We ran r²SCAN+rVV10 on rev-vdW-DF2 geometries on an ordered monolayer of the carboxylic acid C19H38O2 (R-COOH → RCOO* + ½ H2, R = octadecyl) on adsorbate-free ZrN(100) (coverage 3.18 molecules nm⁻², 1 per surface cell) (remark: this kind of calculation missed its lab check; such changes were mostly too negative) and found that its work function change upon coating is 0.26 eV.
We ran DFT-r2SCAN on diffusion of the pair of substitutional S and a vacancy on Si sites along the coincidence interface of tetragonal MoSi2(110) with Ru(0001) (coincidence lattice with 7:19 surface cells, θ = 4.2°, ε(Ru) = 1.6%, 1.3%) (remark: this method missed its lab check; an idealized interface) and found that its [-111] migration barrier is 2.32 eV, its activation energy for in-plane migration normal to [-111] is 2.32 eV, its lowest activation energy for migration along the boundary minus that in the bulk is 1.17 eV and its migration barrier in the easiest direction minus the bulk's, plus the segregation energy is 0.17 eV.
When the reaction Al-O + HBr → Al-Br + H-O of one molecule with one Al-O bond in Al2SiO5 (amorphous) (bond selected as typical, Al–O distance 1.81 Å, first shell of 4 O for the attacked Al and 3 Al for the leaving O, Al–O–Al angles involving the bond 110°, 115°) is calculated with PBE0-D3(BJ) on r²SCAN+rVV10 geometries (remark: a learned potential made the glass), the calculated supercell bandgap at the Γ point prior to insertion of the molecule is 6.62 eV and the calculated reactant-state energy gap of the cell at the Gamma point (molecule alongside) is 5.96 eV.
We ran rev-vdW-DF2 on Sb substituting for Se in free-standing monolayer 1T-ZrSe2 (remark: not checked against measurements) and found that its formation enthalpy of the neutral defect relative to solid Sb and solid Se is 2.56 eV.